{"compound": "Ti3Pb2O8", "space_group": "C2/m", "method": "HSE06+BSE", "refractive index n at 589 nm with electron-hole interaction": 2.551}
{"compound": "ZnCaGe2O6", "space_group": "R-3", "method": "rigid-ion Morse (force field)", "Voigt–Reuss–Hill shear modulus [GPa]": 61.06, "aggregate Young's modulus Y (VRH) [GPa]": 155.8, "elastic stiffness coefficient c11 [GPa]": 319.9, "elastic stiffness coefficient c12 [GPa]": 112.6, "elastic stiffness coefficient c13 [GPa]": 37.77, "elastic stiffness coefficient c33 [GPa]": 141.7}
{"compound": "Mo2W2AlTa", "space_group": "I4/mmm", "method": "PET-OMat-S (machine-learned potential)", "Voigt–Reuss–Hill shear modulus [GPa]": 72.54, "aggregate Young's modulus Y (VRH) [GPa]": 196.4, "elastic stiffness coefficient c11 [GPa]": 337.7, "elastic stiffness coefficient c12 [GPa]": 140.2, "elastic stiffness coefficient c13 [GPa]": 188.1, "elastic stiffness coefficient c33 [GPa]": 304.9}
{"compound": "Cu2CeSi2", "space_group": "I4/mmm", "system": "under 8 GPa pressure", "method": "MACE-MPA-0 (machine-learned potential)", "lowest optical-branch frequency at the BZ center (negative for an imaginary mode) [cm⁻¹]": 91.58}